First-principles data

The band of the symmetric Mo-C stretch of CH3 bonded to three Mo (one mode per cell) at the reacting site after the step Pt(MeCp)Me3 → Pt(MeCp)Me2* + Me* on bare Mo(110) (1.1 nm² cell) was studied in r²SCAN+rVV10 (remark: not checked against measurements; other bonds also changed, which the equation doesn't show; the product may have lower forms), where its IR band intensity per simulation cell (electric field along the surface normal) equals 0.4 km/mol.
The band of the O-H stretch of OH bonded to Hf (one mode per cell) at the reacting site after the step O-HfI3* + H2O → O-HfI2(OH)* + HI (earlier: HfI4 binds at O-H and loses I as HI) on Q³ α-cristobalite SiO2(101) surface (4.9 SiOH nm⁻²) (cell area 1.6 nm²) was studied in rev-vdW-DF2 (remark: not checked against measurements; the product may have lower forms), where its IR band intensity per simulation cell (electric field along the surface normal) equals 15 km/mol.
Within rev-vdW-DF2, the band of the antisymmetric N-C stretch of CH3 bonded to N (one mode per cell) at the reacting site after the step N-H* + Mo(NtBu)2(NMe2)2 → N-Mo(NtBu)2(NMe2)* + HNMe2 on β-Si3N4(0001) with NH2 and NH coverages of 6.0 and 6.0 nm⁻² (cell area 1.5 nm²) (remark: not checked against measurements; the product may have lower forms) is found to have an IR band intensity per simulation cell (electric field along the surface normal) of 0.3 km/mol.
The band of the umbrella of GeH3 bonded to Si (mixed with the umbrella of GeH3 bonded to Ge; one mode per cell) at the reacting site after the step Ge2H6(g) → GeH3* + GeH3* (at two bonded surface atoms (bare Si and bare Ge)) on H-terminated Si(110) (apart from the reaction site) (cell area 1.3 nm²) was studied in PBEsol (remark: not checked against measurements; the product may have lower forms), where its IR band intensity per simulation cell (electric field along the surface normal) equals 97 km/mol.
Within PBEsol, the band of the rock of CH3 bonded to C (mixed with the twist of CH2 bonded to C and Zn; the lower in wavenumber of 2 such; 2 modes per cell) at the reacting site after the step O-H* + ZnEt2 → O-ZnEt* + C2H6 on amorphous InGaZnO4 slab bearing 6.9 OH per square nanometer of surface (cell area 1.2 nm²) (remark: not checked against measurements; one small patch, and a learned potential made the glass; the product may have lower forms; rough, from few k-points) is found to have an absolute IR intensity A per cell (E ∥ surface, both directions summed) of 8.2 km/mol.
Within PBEsol, the band of the umbrella of CH3 bonded to Si (3 modes per cell) at the reacting site after the step SiMe3(NMe2) → SiMe3* + NMe2* on bare (110) surface of GaAs (cell area 1.4 nm²) (remark: not checked against measurements; the product may have lower forms) is found to have an IR band intensity per simulation cell (electric field along the surface normal) of 8.8 km/mol.
Within PBEsol, the band of the Si-H stretch of SiH bonded to three Rh (one mode per cell) at the reacting site after the step SiH2Cl* → SiH2* + Cl* (earlier: SiH2Cl2 dissociates at its bond to Cl) on bare Rh(111) (1.0 nm² cell) (remark: not checked against measurements; the product may have lower forms) is found to have an IR band intensity per simulation cell (electric field along the surface normal) of 25 km/mol.
The band of the umbrella of CH3 bonded to N (one mode per cell) at the reacting site after the step NMe2* → NMe* + CH3* (earlier: NMe2 is adsorbed alone) on pristine Ru(0001) (cell area 1.0 nm²) was studied in PBEsol (remark: not checked against measurements; the product may have lower forms), where its IR band intensity per simulation cell (electric field along the surface normal) equals 5.0 km/mol.
The band of the rock of CH3 bonded to Si (mixed with the antisymmetric Si-C stretch of CH3 bonded to Si; the 3rd highest in wavenumber of 3 such; 2 modes per cell) at the reacting site before the step O-SiMe3* + Al2Me6 → O-Al2Me5* + SiMe4 (earlier: SiMe3(NMe2) binds at O-H and loses NMe2 as HNMe2) on hydroxylated α-Al2O3(0001) surface with 15.3 bridging OH groups per nm² (cell area 1.4 nm²) was studied in r²SCAN+rVV10 (remark: not checked against measurements), where its IR band intensity per simulation cell (electric field along the surface normal) equals 11 km/mol.
Within PBEsol, the band of the bend of OH bonded to Al and Hf (mixed with the Al-C stretch of CH2 bonded to Al and C; the lower in wavenumber of 2 such; one mode per cell) at the reacting site after the step O-H* + AlEt3 → O-AlEt2* + C2H6 on hydroxylated m-HfO2(-111) with 2.3 terminal and 2.3 bridging OH groups per nm² (cell area 1.3 nm²) (remark: not checked against measurements; the product may have lower forms; rough, from few k-points) is found to have an absolute IR intensity A per cell (E ∥ surface, both directions summed) of 31 km/mol.